Simulation summary

Compound & Space group & Case & Theory & Remark & Result & experimental value \\
\hline
TaNb2VN4 & P3m1 & neutral Nb vacancy (site 2 of 2), 32-atom cell & DFT-LDA & - & density of states N(E) averaged over approximately EF ± 0.4 eV 0.283 states/eV per atom & - \\
InGeTe3 & #11 & - & HSE06 hybrid DFT & doubtful: it includes the strain energy of another functional's geometry & ΔEf -0.14 eV/atom & - \\
Ti5In2Sn & #139 & - & DFT (PBEsol) & - & density of states N(E) averaged over approximately EF ± 0.2 eV 1.052 states/eV per atom; Hill shear modulus 58.95 GPa; Hill Young's modulus EH 151.2 GPa; single-crystal elastic constant C11 158.7 GPa; single-crystal elastic constant C12 107.7 GPa; single-crystal elastic constant C13 86.58 GPa & - \\
RuIrCuAl & #99 & (110) slab, film 10.1 angstroms in thickness & DFT-LDA & doubtful: it includes the strain energy of another functional's geometry & specific surface energy 2.64 J m⁻² & - \\
triclinic copper tungstate & - & In replacing Cu, on 1 of 4 sublattice sites & r2SCAN meta-GGA & not the ground state & net magnetic moment of the simulation cell (spin only) 2 Bohr magnetons; largest local magnetic moment (spin contribution) 0.547 Bohr magnetons & - \\
Ca2Pd3Pt3Al4 & Cmmm & - & SevenNet-0 (machine-learned potential) & - & volume 18.0 Å³ per atom & - \\
Y3Cu4Si2 & #12 & - & PET-OMAD-S (machine-learned potential) & - & volume 17.9 Å³ per atom & - \\
TaNb4VN6 & #146 & neutral antisite vanadium on the Ta sublattice, supercell of 48 atoms & r2SCAN meta-GGA & - & density of states N(E) averaged over approximately EF ± 0.4 eV 0.225 states/eV per atom & - \\
BaPt4Si4 & #87 & - & MACE-MPA-0 (machine-learned potential) & without LO-TO splitting & highest phonon wavenumber at q = 0 (without LO–TO splitting) 370 cm⁻¹ & - \\
CdSnAsSb & R3m & Zn substituting for Cd, 1 in 7 & r2SCAN meta-GGA & - & energy of substitution -0.13 eV & - \\
NaBa3NbO6 & R-3c & neutral Nb vacancy, 44-atom cell & DFT (PBEsol) & - & net magnetic moment of the simulation cell (spin only) 5 Bohr magnetons; largest local magnetic moment (spin contribution) 0.606 Bohr magnetons & - \\
LaYTl2S4 & #10 & - & DD-r2SCANH & - & theoretical largest energy gap near the Fermi level 2.636 eV; theoretical HOMO-LUMO energy gap ΔEHL 2.636 eV & - \\
Cs2TaVCl12 & P2/m & - & MACE-MPA-0 (machine-learned potential) & - & ΔEf -1.56 eV/atom & - \\
α-lithium oxide & - & Hg replacing Li, on 1 of 32 sublattice sites & DD-r2SCANH & doubtful & theoretical largest energy gap near the Fermi level 3.147 eV & undoped Li2O (Fm-3m): band gap 8.0 eV (single crystal) \\
LaIrSiN & #129 & Bi replacing Ir, on 1 of 8 sublattice sites & DFT (PBEsol) & - & density of states N(E) averaged over approximately EF ± 0.4 eV 0.360 states/eV per atom & - \\
NbRhPtPd & I-4m2 & - & DFT (PBEsol) & - & density of states N(E) averaged over approximately EF ± 0.4 eV 0.690 states/eV per atom; Hill shear modulus 115.6 GPa; Hill Young's modulus EH 302.5 GPa; single-crystal elastic constant C11 354.0 GPa; single-crystal elastic constant C12 217.3 GPa; single-crystal elastic constant C13 209.6 GPa & - \\
β-zirconium monosilicide & #63 & Ga replacing Si, on 1 of 12 sublattice sites & r2SCAN meta-GGA & - & a 3.775 angstrom; unit-cell edge length b 9.984 angstrom; c 3.765 angstrom; ⟨d⟩ from the doped site to its 9 NNs 2.748 angstrom; relative change in volume per atom 0.699 % & - \\
MgCd4S5 & #119 & (100) slab, film 6.2 angstroms in thickness & N12-SX & - & theoretical minimum vertical band gap 2.915 eV & - \\
Na2ZrGe2SO6 & #1 & small pair separation & r2SCAN meta-GGA & doubtful: the reference from which the result counts may be unsound & pair association energy (negative favors association) 0.237 eV & - \\
arsenic monosulfide & #19 & neutral native As interstitial, supercell of 32 atoms & rVV10 & - & net magnetic moment of the simulation cell (spin only) 1 Bohr magnetons; largest local magnetic moment (spin contribution) 0.239 Bohr magnetons & - \\
thallium tin trichloride & #2 & Bi replacing Sn, on 1 of 6 sublattice sites & r2SCAN+rVV10 & - & net magnetic moment of the simulation cell (spin only) 0.999 Bohr magnetons; largest local magnetic moment (spin contribution) 0.409 Bohr magnetons & - \\
1T-PdSe2 & P-3m1 & Pt substituting for Pd, 1 in 9 & DFT-LDA & - & density of states N(E) averaged over approximately EF ± 0.4 eV 0.395 states/eV per atom & - \\
Y2TaPt4Ge3 & #21 & - & r2SCAN meta-GGA & - & density of states N(E) averaged over approximately EF ± 0.4 eV 0.526 states/eV per atom & - \\
KScSe2 & #166 & neutral native Se interstitial, supercell size: 28 atoms, reference: pure elements & vdW-DF-cx & doubtful: it includes the strain energy of another functional's geometry & formation enthalpy 1.62 eV & - \\
Nb4Mo & #87 & (110) slab, film 10.3 angstroms in thickness & HISS & doubtful: it includes the strain energy of another functional's geometry & specific surface energy 2.61 J m⁻² & - \\
copper(II) sulfate & #11 & 2D form, 3-layer slab & HISS & not the ground state & CBM depth below vacuum 5.39 eV & - \\
HfSn2Se6 & - & 2D form & HSE06 hybrid DFT & - & ionization potential 6.76 eV & - \\
SnZnSSe & - & Cd replacing Zn in a sheet, on 1 of 9 sublattice sites & HSE06 hybrid DFT & doubtful & ionization potential 6.20 eV & - \\
La3NiSi3 & #44 & - & r2SCAN+rVV10 & - & density of states N(E) averaged over approximately EF ± 0.2 eV 0.734 states/eV per atom & - \\
Ba2AuN2 & C2/c & (010) surface, 4.3 Å film & DFT (PBEsol) & doubtful: the gap is so narrow that the bands may be crossed or inverted & theoretical minimum vertical band gap 0.089 eV & - \\
Hf3Zr2C5 & I4/mmm & (110) surface, 6.9 Å film & SevenNet-0 (machine-learned potential) & - & specific surface energy 1.78 J m⁻² & - \\
MgGa12 & #204 & (001) slab, film 11.6 angstroms in thickness & mTASK & - & density of states N(E) averaged over approximately EF ± 0.2 eV 0.365 states/eV per atom & - \\